| Formula | Symmetry | Theory | Result |
|---|---|---|---|
| In3Se4 | R-3m, rhombohedral | r2SCAN+rVV10 | In 5s orbital occupancy per atom 1.1; mean energy of the filled indium 5s states measured from the Fermi level -5.97 eV; In 5p orbital occupancy per atom 1.5; Se 4p orbital occupancy per atom 4.5; mean energy of the filled selenium 4p states measured from the Fermi level -3.48 eV |
| C16H12CoO6 | P2_1/c, monoclinic | r2SCAN+rVV10 | O 2p orbital occupancy per atom 4.5; mean energy of the filled oxygen 2p states measured from the valence band edge -5.12 eV |
| FeTi2O2(PO4)2 | P21/c | r2SCAN+U | Fe 3d orbital occupancy per atom 6.1; mean energy of the filled iron 3d states measured from the valence band edge -3.37 eV; Ti 3d orbital occupancy per atom 1.9; mean energy of the filled titanium 3d states measured from the valence band edge -4.79 eV; P 3p orbital occupancy per atom 1.0; mean energy of the filled phosphorus 3p states measured from the valence band edge -7.04 eV |
| C7H15NO5 | P21 | r2SCAN+rVV10 | C 2p orbital occupancy per atom 2.7; mean energy of the filled carbon 2p states measured from the valence band edge -4.85 eV; H 1s orbital occupancy per atom 0.6; mean energy of the filled hydrogen 1s states measured from the valence band edge -5.37 eV; O 2p orbital occupancy per atom 4.8; mean energy of the filled oxygen 2p states measured from the valence band edge -3.00 eV |
| NiRu5Al6 | Immm, orthorhombic | r²SCAN | Ni 3d orbital occupancy per atom 8.9; mean energy of the filled nickel 3d states measured from the Fermi level -1.87 eV; Ru 4d orbital occupancy per atom 7.7; mean energy of the filled ruthenium 4d states measured from the Fermi level -2.11 eV; Al 3p orbital occupancy per atom 2.0; mean energy of the filled aluminum 3p states measured from the Fermi level -3.76 eV |
| Cd2CP2O6Cl2·5H2O | P-1 | r2SCAN+rVV10 | P 3p orbital occupancy per atom 1.3; mean energy of the filled phosphorus 3p states measured from the valence band edge -5.03 eV; O 2p orbital occupancy per atom 5.1; mean energy of the filled oxygen 2p states measured from the valence band edge -3.03 eV; Cl 3p orbital occupancy per atom 5.1; mean energy of the filled chlorine 3p states measured from the valence band edge -2.53 eV |
| Ni8GeP2 | Immm | r²SCAN | P 3p orbital occupancy per atom 3.8; mean energy of the filled phosphorus 3p states measured from the Fermi level -6.03 eV |
| Ba3Zn5Sc2O11 | F-43m, cubic | r²SCAN | Ba 5p orbital occupancy per atom 5.9; mean energy of the filled barium 5p states measured from the valence band edge -11.31 eV; Zn 3d orbital occupancy per atom 9.9; mean energy of the filled zinc 3d states measured from the valence band edge -4.65 eV; Sc 3d orbital occupancy per atom 1.2; mean energy of the filled scandium 3d states measured from the valence band edge -2.26 eV |
| Mg3TiPt4 | P4/mmm, tetragonal | r²SCAN | Ti 3d orbital occupancy per atom 2.8; mean energy of the filled titanium 3d states measured from the Fermi level -2.50 eV; Pt 5d orbital occupancy per atom 9.2; mean energy of the filled platinum 5d states measured from the Fermi level -3.61 eV |
| Ba2In5P5 | Pnma, orthorhombic | r2SCAN+rVV10 | Ba 5p orbital occupancy per atom 6.0; mean energy of the filled barium 5p states measured from the valence band edge -13.95 eV; In 5s orbital occupancy per atom 1.1; mean energy of the filled indium 5s states measured from the valence band edge -6.15 eV; In 5p orbital occupancy per atom 1.8; P 3p orbital occupancy per atom 4.1 |
| La3BiS6 | Cmc21 | r2SCAN+rVV10 | S 3p orbital occupancy per atom 4.7; mean energy of the filled sulfur 3p states measured from the valence band edge -1.72 eV |
| La6CoZn2 | P-62m | r²SCAN | Zn 3d orbital occupancy per atom 9.9; mean energy of the filled zinc 3d states measured from the Fermi level -7.05 eV |
| CsRbAuH3 | P6_3/mmc, hexagonal | r²SCAN | H 1s orbital occupancy per atom 1.5; mean energy of the filled hydrogen 1s states measured from the valence band edge -2.76 eV |
| Sr2SnGe | Amm2 | r²SCAN | Ge 4p orbital occupancy per atom 3.6; mean energy of the filled germanium 4p states measured from the Fermi level -2.22 eV |
| IrPt | R-3m, rhombohedral | r²SCAN | Ir 5d orbital occupancy per atom 7.8; mean energy of the filled iridium 5d states measured from the Fermi level -3.93 eV; Pt 5d orbital occupancy per atom 8.9; mean energy of the filled platinum 5d states measured from the Fermi level -3.71 eV |
| CaScZn2 | P4/mmm | r²SCAN | Sc 3d orbital occupancy per atom 2.2; mean energy of the filled scandium 3d states measured from the Fermi level -1.48 eV; Zn 3d orbital occupancy per atom 10; mean energy of the filled zinc 3d states measured from the Fermi level -7.20 eV |